Computed values

1. Zr4TiC5 in C2/m, Na atom occupying a Zr lattice site (site 1 of 2), 1-in-12 replacement: r²SCAN+SOC density of states within about 0.4 eV of the Fermi level 0.293 states/eV per atom
2. Y2Pt2In3 in C2/m, neutral Pt-site vacancy, 28 atoms/cell: MVS density of states within about 0.4 eV of the Fermi level 0.579 states/eV per atom
3. Ta3W2Mo in Pm, neutral Ta vacancy (next to 5 Ta and 3 W), 36-atom cell: r²SCAN+D3(BJ) density of states within about 0.4 eV of the Fermi level 0.719 states/eV per atom
4. Pt3Au2 in P-3m1, Cu atom occupying an Au lattice site, 1-in-14 replacement: DFT-r2SCAN density of states within about 0.4 eV of the Fermi level 0.867 states/eV per atom
5. TiMo7 in R-3m, neutral Mo-site vacancy (site 3 of 3), 32 atoms/cell: DFT-PBEsol density of states within about 0.4 eV of the Fermi level 0.685 states/eV per atom
6. infinite-layer SrCuO2 in P4/mmm, Ce substituting for Sr, 1 in 8: DFT-PBEsol (remark: doubtful) density of states within about 0.4 eV of the Fermi level 0.238 states/eV per atom
7. TiAl3 in I4/mmm: DFT-HSE06 density of states within about 0.4 eV of the Fermi level 0.288 states/eV per atom
8. CaLa2Pt2 in P4/mbm, neutral Pt vacancy, 30-atom cell: r²SCAN+SOC density of states within about 0.4 eV of the Fermi level 0.816 states/eV per atom
9. LaPd2Al2 in P4/nmm: DFT-HSE06 density of states within about 0.4 eV of the Fermi level 0.595 states/eV per atom
10. D03-ordered Fe3Al, vanadium atom occupying a Fe lattice site (next to 4 Al and 4 Fe), 1-in-24 replacement: DFT-PBEsol (remark: doubtful) density of states within about 0.4 eV of the Fermi level 0.997 states/eV per atom, spin polarisation near the Fermi level -18.05 %, net spin moment of the cell 41.27 μB, largest spin moment on one atom 2.339 μB
11. Ir3PtCu4 in C2/m, Mn atom occupying a Cu lattice site (next to 6 Cu and 6 Ir), 1-in-16 replacement: DFT-PBEsol density of states within about 0.4 eV of the Fermi level 1.054 states/eV per atom, spin polarisation near the Fermi level 3.63 %, largest spin moment on one atom 3.033 μB
12. V2Mo2Ge3Si5 in Amm2, W atom occupying a vanadium lattice site (next to 3 Ge and 7 Si), 1-in-6 replacement: DFT-HSE06 density of states within about 0.4 eV of the Fermi level 0.273 states/eV per atom